Task: estimate the DFT-HSE06 result for Nb on W's site beside N on Se's site in free-standing monolayer 2H-WSe2 (remark: such sites, shapes and spins missed their lab check).
Answer: d(Nb–N) to the nearest neighbour at q = -1 2.03 Å, Bader (QTAIM) charge of the Nb atom, q = -1 1.65 e, d(N–W) to the nearest neighbour at q = -1 1.99 Å, Bader (QTAIM) charge of the N atom, q = -1 -1.31 e, total magnetic moment (spin only) in charge state -2 0.0 μ_B and d(Nb–N) to the nearest neighbour at q = -2 2.05 Å

Q: What does r2SCAN+rVV10 give for a CaTiO$_{3}$-based perovskite alloy with 1 Mg on the Ti sublattice and 2 La on the Ca sublattice per 8 formula units (lowest arrangement found, stress-free, space group P1) (remark: not checked against measurements)?
A: The average length of the bonds to magnesium is 2.036 Å, the shortest bond distance involving magnesium is 2.014 Å, the effective coordination number (ECN) of magnesium is 6, the maximum deviation of magnesium from its ideal crystallographic position is 0.06 Å and the maximum deviation of oxygen from its ideal crystallographic position is 0.47 Å.

Q: What does r2SCAN+rVV10 give for an antiparallel HfS$_{2}$ homobilayer with the stacking sequence AbC CbA (under a vertical pressure of 1 GPa, sites lettered from the bottom, anions in capitals) (remark: not checked against measurements)?
A: The stacking energy (enthalpy) referenced to AbC AcB is 95.36 meV per unit cell and the interlayer distance between facing atomic planes is 3.419 Å.

Task: estimate the r2SCAN on HSE06 geometries result for Mo on Hf's site in monoclinic HfO2 (space group P21/c) (charge -3, spin 1/2, about C1 symmetry, nucleus: O with 3 Hf at 2.09 to 2.19 Å and 1 Mo at 2.17 Å, 2.17 Å from the atom with the most spin) (remark: this charge is never the stable one).
Answer: C$_{Q}$(¹⁷O) -1.42 MHz and Voronoi spin population of the atom 0.035 electrons

Q: What does ωB97M-V//ωB97X-D3(BJ) give for the gas-phase dissociation Sb(OEt)⁻ → Sb + OEt⁻ (remark: not checked against measurements)?
A: The E$_{diss}$ at 0 K is 2.09 eV.

Task: estimate the DFT-HSE06 result for O-site N neighboring O-site N in wurtzite zinc(II) oxide (charge +1, spin 1/2, about C1 symmetry, nucleus: Zn with 3 O at 1.92 to 1.93 Å and 1 N at 2.11 Å, 2.82 Å from the atom with the most spin) (remark: this charge is never the stable one; the isotropic part lacks core polarization).
Answer: smallest-magnitude principal value of the ⁶⁷Zn hyperfine tensor 22.7 MHz, intermediate-magnitude principal value of the ⁶⁷Zn hyperfine tensor 23.1 MHz and ⁶⁷Zn HFC tensor eigenvalue of greatest magnitude 32.2 MHz

Q: What does optB88-vdW//r2SCAN+rVV10 give for the reaction [C4H9O3P]H* + HfCl4 → [C4H9O3P]HfCl3* + HCl at a full inhibitor layer of butylphosphonic acid (bound by BuPO3H2 + OH* → PC4H10O3* + H2O; 3.4 per nm²) on amorphous MoO$_{3}$ with 4.1 OH/nm² (model of the native oxide on Mo) (1.46 nm² cell) (remark: not checked against measurements; a chelated product may be lower; one patch of a glass that a learned potential made)?
A: The final-state energy with products adsorbed, relative to reactants at infinite separation is -1.36 eV and the reaction energy to the fully separated products, referenced to the separated reactants is -1.13 eV.

Task: estimate the rev-vdW-DF2 on r2SCAN+rVV10 geometries result for the reaction Si-CH3 + HCl → Si-Cl + CH4 of one molecule with one Si-CH3 bond in organosilicate glass (SiCOH) with CH3/Si = 2/3 (Si$_{27}$C$_{18}$O$_{45}$H$_{54}$ model) (at one 1.83 Å bond picked for a low transition state, with the attacked Si bonded to 3 O and 1 C, and the leaving C to 3 H and 1 Si at angles of 111°, 111° and 111° to the bond) (remark: the same calculation in r2SCAN+rVV10 missed its lab check on reaction energies; the glass is a bond-switching model).
Answer: reaction energy ΔE (from the isolated molecule and bare glass, byproduct released as gas, negative if favorable) -0.84 eV

Q: What does ωB97M-V//r2SCAN+rVV10 give for the reaction [C2H3O2]* + Hf(OtBu)4 → OtBu* + [C2H3O2]Hf(OtBu)3 (Hf(OtBu)4 = tetrakis(tert-butoxo)hafnium) at a full inhibitor layer of acetic acid (bound by AcOH + NH2* → C2H3O2* + NH3; 4.3 per nm²), less one molecule per cell, on a-Si$_{3}$N$_{4}$ slab terminated by NH$_{2}$ (4.3 nm⁻²) and NH (4.3 nm⁻²) (1.16 nm² cell) (remark: not checked against measurements; an unconfirmed saddle; its edge-sharing tetrahedra may be unusually reactive; one patch of a glass that a learned potential made; the slab has a lower form)?
A: The E$_{TS}$ relative to the separated reactants is 1.65 eV.

Task: estimate the ωB97X-D3(BJ) result for the gas-phase reaction Hf(CH3)2Cp2 + cyclo[OSiH2OSiH2] → Hf(OSiH2OSiH2CH3)(CH3)Cp2 (second reactant: a molecular model of a siloxane ring of two Si; surface modeled: silica).
Answer: Hf Hirshfeld charge (product) 0.59 e and Hirshfeld partial charge on Si at the reaction center of the product 0.41 e

Q: What does detailed balance with unit sticking on r2SCAN+rVV10//rev-vdW-DF2 give for BI3 adsorbed on Mo(321) (remark: the same calculation in rev-vdW-DF2 missed its lab check on binding energies; an adsorbate has partly split; some starts fell apart, so it may be short-lived)?
A: The log10(k$_{d}$/s⁻¹) for desorption at 200 °C is -12.0, the log10(k$_{d}$/s⁻¹) for desorption at 300 °C is -7.2 and the log10(k$_{d}$/s⁻¹) for desorption at 400 °C is -3.8.

Task: estimate the PBEsol on rescaled r2SCAN geometries result for a free-standing 0.43 nm thick (100) film of trimolybdenum silicide (space group Pm-3n) (3 atomic layers, both faces Mo/Si-terminated).
Answer: density of states at the Fermi level 1.08 states/(eV atom)

Q: What does a collision-limit estimate on ωB97M(2)//PBE0-D3(BJ) give for the gas-phase reaction Cu(nacnac)(SMe2) → Cu(nacnac) + Me2S (nacnac: N,N'-dimethyl-2,4-pentanediiminato) (remark: not checked against measurements)?
A: The log10(k∞,max/s⁻¹) at 200 °C is 6.5, the log10(k∞,max/s⁻¹) at 300 °C is 8.5 and the log10(k∞,max/s⁻¹) at 400 °C is 9.9.

Q: What does LAK on r2SCAN geometries give for a Zn atom (bonded to 4 O; 3.41 Å from the defect) at an O vacancy holding one H (charge +1; as H on metal; the missing O was bonded to 2 In and 1 Zn; nearest metals Zn at 1.9 Å, In at 1.9 Å, In at 2.1 Å, Zn at 3.4 Å and Zn at 3.5 Å) in amorphous indium zinc oxide with an atomic In:Zn ratio of 1:1 (remark: such values missed their lab check; a learned potential made the glass)?
A: The ⁶⁷Zn quadrupolar coupling constant C_Q is 20.2 MHz.

Task: estimate the ωB97M-V//ωB97X-D3(BJ) result for gaseous MoCp2Me (name: bis(cyclopentadienyl)(methyl)molybdenum) (remark: not checked against measurements).
Answer: IE_v 5.95 eV, E(neutral) − E(anion) with both at the neutral equilibrium geometry 0.42 eV, EA_ad 0.65 eV and vertical photodetachment energy of the anion 0.80 eV

Task: estimate the r2SCAN + T-matrix and Boltzmann transport result for substitutional Re in germanium-I (charge -1, no free-carrier scattering, 1e20 defects/cm³) (remark: this method missed its lab check on dopants that give free carriers).
Answer: drop in κ$_{lat}$ at room temperature 35 % and 300 K thermal resistivity rise due to defects 9.1 m K/kW

Task: estimate the r2SCAN+rVV10//rev-vdW-DF2 result for the CH$_{2}$CO + O → CHCO + OH reaction with all species adsorbed on Pt(111) (remark: not checked against measurements).
Answer: ΔE of reaction with adsorbates at infinite separation -0.03 eV

Q: What does r2SCAN+rVV10 give for the reaction Si-N + HF → Si-F + H-N of one molecule with one Si-N bond in hydrogenated amorphous silicon carbonitride (SiCN:H) with 21% H (modelled as Si46N32C26H28) (at one 1.77 Å bond picked for a low transition state, with the attacked Si bonded to 1 H and 3 N, and the leaving N to 3 Si at angles of 113° and 116° to the bond) (remark: this method missed its lab check on reaction energies; the glass is a bond-switching model; this glass's gap and easiest reactions may be those of defects)?
A: The ΔE$_{r}$ with respect to the isolated gas molecule and the empty glass host (exothermic if < 0) is -1.38 eV.

Task: estimate the RPBE on rescaled rev-vdW-DF2 geometries result for Cl_Co in CoSi$_{2}$(110) (Co/Si-terminated, site depth 1.9 Å) (remark: the same calculation in rev-vdW-DF2 missed its lab check on pure metals; metastable, as the impurity lies over 1 eV lower away from the site).
Answer: formation energy of substitutional Cl on the Co site, with μ_Cl from gas-phase HCl − ½ H$_{2}$ and μ_Co from ferromagnetic bulk Co 4.17 eV and solute segregation energy (zero at the corresponding site 3.8 Å deep, negative where this site is more stable) -0.08 eV

Task: estimate the r2SCAN+rVV10 result for H2 adsorbed on a full inhibitor layer of 1,2,4-triazole (bound by triazole + OH* → C2H2N3* + H2O; 2.7 per nm²) on a-Al$_{2}$O$_{3}$ slab with 7.2 surface OH per nm² (1.11 nm² cell) (remark: one patch of a glass that a learned potential made; the slab has a lower form).
Answer: minimum H(molecule)–N(surface) distance 2.43 Å and net Bader charge of the adsorbed molecule -0.01 e

Q: What does r2SCAN+rVV10 with PBEsol's Born charges and ε∞ give for Al-doped rutile TiO$_{2}$ with 2 Al replacing Ti and 1 O vacancy per 24 formula units (lowest arrangement found, stress-free, space group Amm2, the ideal rutile cell's axes a ≤ b, single domain at 0 K and fixed strain) (remark: this method missed its lab check; functionals disagree over twofold along one direction; functionals disagree on whether it's polar; the cell is polar, so this may be a frozen ferroelectric's response; undoped rutile TiO2 comes out much too soft)?
A: The smallest principal value of the zero-frequency dielectric tensor is 115, the intermediate principal static dielectric constant is 142 and the highest principal value of the static permittivity tensor is 399.

Task: estimate the DFT-r2SCAN result for an O atom (bonded to 1 In and 3 Zn; 3.49 Å from the defect) at interstitial H (charge -1; as a hydroxyl; nearest metals Zn at 2.3 Å, In at 2.4 Å, In at 2.7 Å, In at 2.8 Å and In at 3.0 Å) in amorphous In-Ga-Zn oxide (In:Ga:Zn = 3:1:2) (remark: not checked against measurements; a learned potential made the glass; metals trap two of the electrons, and in HSE06 such forms are almost never as stable as charge +1; includes a lasting rearrangement of the glass; without the cell's charged background, about 0.2 eV higher per unit of positive charge; with the core hole its sign may differ).
Answer: O 1s BE shift (initial state only) vs. mean O BE of the defect-free film 0.24 eV and defect-induced initial-state shift in the O 1s binding energy of the same atom 0.09 eV

Task: estimate the r2SCAN+rVV10 result for the etch step (*O)2SiF2 + COF2(g) → (*O)SiF3 + *OCOF (COF2 breaking the Si-O back bond; once the site has reacted with 1 HF) on α-cristobalite SiO2(101) with 4.9 single silanols per nm² (1.63 nm² cell).
Answer: Si-F distance at the transition state (a bond that the reaction forms) 1.83 Å, O-C distance at the transition state (a bond that the reaction forms) 1.72 Å, fluorine–carbon separation in the transition state for the bond that breaks 1.67 Å, silicon–oxygen separation in the transition state for the bond that breaks 1.76 Å and TS imaginary frequency (lower bound) 282 cm⁻¹

Q: What does transition-state theory on HSE06-D3(BJ)//r2SCAN+rVV10 give for dicarbonyl(cyclopentadienyl)(ethyl)ruthenium adsorbed on a-TiO$_{2}$ slab with 4.1 surface OH per nm² (1.46 nm² cell) (remark: not checked against measurements; one patch of a glass that a learned potential made)?
A: The Arrhenius desorption activation energy of the intact molecule at 250 °C is 1.06 eV, the log10(k$_{des}$/s⁻¹) for molecular desorption at 150 °C is 5.3, the log10(k$_{des}$/s⁻¹) for molecular desorption at 250 °C is 7.8, the log10(k$_{des}$/s⁻¹) for molecular desorption at 350 °C is 9.4 and the log10(k$_{des}$/s⁻¹) for molecular desorption at 450 °C is 10.5.